First-principles data

[DFT-r2SCAN] amorphous InGaZnO₄ with a low mass density of 5.24 g cm⁻³, Zn atom (neighbours O at 1.96, 1.98 and 2.03 Å; nearest metal Ga at 2.77 Å; 1.81 Å from the defect) at an O vacancy (charge +1; the missing O was bonded to 1 Ga and 2 Zn; nearest metals Ga at 1.5 Å, Zn at 1.8 Å, Zn at 2.1 Å, Zn at 3.4 Å and Ga at 3.6 Å) (remark: a learned potential made the glass; this form is never the stable one in HSE06): local s spin magnetization inside the PAW sphere = 0.072 electrons, p-electron spin moment of the atom within its PAW sphere = 0.054 electrons, atomic d spin population ρ_d within the PAW radius = 0.002 electrons